DFT results

Crystal, Space group, System, Method, Remark, Result
CuGaSe3Zn, "Cm, #8", -, PET-MAD-S 1.6 (machine-learned potential), -, E_form -0.7 eV atom⁻¹
BiIrZr, "F-43m, #216", -, PBEsol, -, "lowest Γ-point phonon frequency excluding acoustic modes (imaginary reported as negative) 149.5 cm^-1; orientation-averaged phonon thermal conductivity at 300 K 13.47 W/(m·K); mean phonon thermal conductivity κ_ph at 300 K, excluding phonon-isotope scattering 13.61 W/(m·K)"
YInCu2O4, P-3m1, 1 + 1 superlattice, HSE06, -, calculated band-gap energy 1.9 eV
Sc2TiGaC, P4/mmm, -, HSE06, -, "elastic stiffness coefficient c33 315.8 GPa; elastic stiffness coefficient c44 100.7 GPa; isotropic Poisson ratio (VRH) 0.173; aggregate compressional wave velocity V_P 7.753 km/s; speed of sound (shear waves, polycrystal) 4.874 km/s; elastic Debye temperature θ_D 628.5 K"
silver zinc iodide, "P-42m, #111", -, r²SCAN, -, ρ_calc 5.119 g/cm^3; average nearest-neighbor distance 2.695 Å; unit cell dimension a 6.469 Å; length of lattice vector c 6.113 Å; average Zn-site bond length (4 nearest neighbors) 2.636 Å
MgSnZn, "P63/mmc, #194", -, r2SCAN+SOC, -, volume per atom 20 Å^3/atom
RbNaMgO2, C2/c, -1.5% biaxial strain in the (001) plane, r²SCAN, -, lowest Γ-point phonon frequency excluding acoustic modes (imaginary reported as negative) 62.55 cm^-1; mean electronic dielectric constant ε_∞ 2.844; long-wavelength refractive index n_∞ averaged over polarisation directions 1.686
TaZr4TiN6, P4mm, -, PBEsol, -, "elastic stiffness coefficient c33 599.9 GPa; elastic stiffness coefficient c44 116.6 GPa; isotropic Poisson ratio (VRH) 0.261; aggregate compressional wave velocity V_P 7.692 km/s; speed of sound (shear waves, polycrystal) 4.372 km/s; elastic Debye temperature θ_D 646.9 K"
Hf3InN, "Pm-3m, #221", -, MACE-MPA-0 (machine-learned potential), without LO-TO splitting, highest phonon wavenumber at q = 0 (without LO–TO splitting) 331 cm^-1
BaMg3O4, "Cmmm, #65", -, PBEsol, -, lowest Γ-point phonon frequency excluding acoustic modes (imaginary reported as negative) -118.4 cm^-1; mean electronic dielectric constant ε_∞ 4.006; long-wavelength refractive index n_∞ averaged over polarisation directions 2.002
PbSi6Sn, "P-42m, #111", -, PBEsol, -, E_form 0.2 eV atom⁻¹
BaCa, P63/mmc, on the lattice of BaSr, PBEsol, -, calculated band-gap energy 0.0 eV
MoNi3Zn2, "P4/mmm, #123", -, PBEsol, -, incompressibility 197 GPa
CdMgSe4SnZn, "I-4, #82", -, r²SCAN, -, volume per atom 29 Å^3/atom
B2 AlCo, -, -, LDA, doubtful, N(E) within ~0.4 eV of E_F 0.497 states/eV per atom
HgZn4Te5, I-4m2, at 8 GPa, HSE06, without LO-TO splitting, highest phonon wavenumber at q = 0 (without LO–TO splitting) 226 cm^-1